An O atom (bonded to 3 In at 2.08 to 2.17 Å; 6.4 Å into the amorphous In2O3 from the interface) in a stack of amorphous HfO2 on amorphous In2O3 was studied in HSE06 ΔSCF (remark: atoms' shifts narrowly missed their lab check; one small model of the interface), where its O 1s binding energy shift relative to the average inside the amorphous In2O3 equals 0.00 eV.
An O atom (in C2H5Cl2HfO2; bonded to H, C and Hf) of the adsorbed product of the step O-HfCl3* + glycol → O-HfCl2(OCH2CH2OH)* + HCl (earlier: HfCl4 binds at O-H and loses Cl as HCl) on α-cristobalite SiO2(101) with 4.9 single silanols per nm² (coverage 0.61 per nm²) was studied in HSE06 ΔSCF on r2SCAN+rVV10 geometries (remark: not checked against measurements; the product may have lower forms), where its core-level O 1s binding-energy shift (relative to O bonded to H and C in gaseous glycol, the mean over its unlike such atoms) equals 1.38 eV.
Within r2SCAN ΔSCF, Mo replacing Zr in monoclinic zirconium(IV) oxide (P21/c, No. 14) (charge +2, atom: O with 1 Mo at 1.83 Å and 2 Zr at 2.25 to 2.31 Å, 1.8 Å from the defect) (remark: such values missed their lab check) is found to have an O 1s XPS chemical shift vs. the equivalent site in the defect-free crystal of 1.36 eV, an O 1s XPS chemical shift vs. the mean of all oxygen sites in the defect-free crystal of 1.14 eV, an initial-state component of the oxygen 1s XPS chemical shift, referenced to the same crystallographic site in the defect-free host of 1.87 eV and a final-state contribution to the O 1s core-level shift relative to the same site in the perfect crystal of -0.51 eV.
A vacancy on the N sublattice in sinoite (disilicon dinitride oxide) (charge +1, atom: O with 2 Si at 1.60 to 1.65 Å, 2.6 Å from the defect) was studied in r2SCAN ΔSCF (remark: such values missed their lab check), where its change in oxygen 1s binding energy from its perfect-crystal value equals 0.91 eV, its initial-state term of ΔE_B(O 1s) (defective minus perfect crystal) equals 1.15 eV and its final-state contribution to the O 1s core-level shift relative to the perfect crystal equals -0.24 eV.